Q: What does HSE06 give for a Si dangling bond (backed by two Si and one O) near the interface of HfSiO4 on Si(001) (0.7 Å into the Si from interface 1, the upper (001) face of Si against HfSiO4) (remark: one site in one model; this method failed its lab check)?
A: The E(0/-1) − EV, with EV of amorphous HfSiO4 is 3.82 eV and the trap level (0/-1) below EC of a-HfSiO4 is 2.08 eV.